Q: What does r²SCAN give for the P-doped Σ27(115)[1-10] STGB in fcc Cu (ground-state solute position, one solute per 1.00 nm² of boundary)?
A: The nearest Cu neighbour distance from the P solute is 2.44 Å, the q_Bader of the P solute is -0.55 e and the Voronoi volume VV of solute P is 11.3 Å³.